Crystal & Symmetry & Case & measured & Method & Result \\
\hline
rhodochrosite (MnCO3) & R-3c & +2% uniaxial strain along [0001] & unstrained MnCO3 (calcite, R-3c): ordered moment = 5 μB (for Mn) & PBEsol & largest spin moment on one atom 4.454 μB; energy relative to the unstrained cell 1.103 meV/atom; uniaxial stress, positive in tension 1.788 GPa \\
HfZrV4 & Cm & - & - & AM05 & theoretical band gap 0.00 eV \\
Al₃Pt₂Ce & P6/mmm & - & - & HSE06 & density of states within about 0.2 eV of the Fermi level 0.510 states/eV per atom \\
BiScO₂ & R3̄m & - & - & r2SCAN & density 7.396 g/cm³; mean distance to the nearest neighbour 2.216 Å; lattice constant a 3.299 Å; lattice constant c 20.43 Å; mean distance from the Sc site to its 6 nearest neighbours 2.158 Å \\